Simulation summary

| Formula | System | Functional | Remark | Intrinsic-atomic-orbital (IAO) charge of As (ground state) [e] |
|---|---|---|---|---|
| Al2O3 on GaAs(001) with As termination | As atom (bonded to 1 H at 1.52 Å, 2 Ga at 2.44 to 2.48 Å and 1 Al at 2.79 Å; 1.0 Å into the GaAs from the interface) in a stack | HSE | one small model of the interface | -0.13 |
| Al2O3 on As-terminated In0.5Ga0.5As(001) | As atom (bonded to 1 Ga at 2.46 Å, 1 Al at 2.51 Å and 1 In at 2.69 Å; 0.0 Å from the defect's centre; 0.8 Å into the In0.5Ga0.5As from the interface) at an As dangling bond (backed by one Al, one Ga and one In) (charge -1; 0.8 Å into the In0.5Ga0.5As from the interface) in a stack | HSE | one small model of the interface; the alloy is an ordered stand-in | -0.33 |
| SiO2 on (001) silicon | added As atom (bonded to 3 O at 1.75 to 1.80 Å; 3.0 Å into the amorphous SiO2 from the interface) at a Si dangling bond (backed by three O) with As in place of the Si (charge 0; 3.0 Å into the amorphous SiO2 from the interface) in a stack | HSE | one small model of the interface | 1.36 |